{"formula": "CeSnO4", "sg": "No. 123", "xc": "MACE-MPA-0 (machine-learned potential)", "alloy formation enthalpy from the Fm-3m parent compounds CeO2 and SnO2 [meV/atom]": 91.76}
{"formula": "Ce3SnO8", "sg": "Pm-3m", "xc": "r²SCAN", "remark": "doubtful: the cell and its end members may not have kept one structure", "alloy formation enthalpy from the Fm-3m parent compounds CeO2 and SnO2 [meV/atom]": 90.22}
{"formula": "CeSn3O8", "sg": "No. 221", "xc": "r²SCAN", "remark": "doubtful: the cell and its end members may not have kept one structure", "alloy formation enthalpy from the Fm-3m parent compounds CeO2 and SnO2 [meV/atom]": 100.9}